DFT results

compound	case	functional	remark	shortest bond from adsorbate As to surface Rh [Å]	largest change in As-H bond length on adsorption [Å]
AsH3 adsorbed on the clean Rh(111) surface	associative (non-dissociative) adsorption at 1.01 nm⁻²	r2SCAN+rVV10	at best metastable, as a reacted form is lower in r2SCAN+rVV10	2.34	-0.009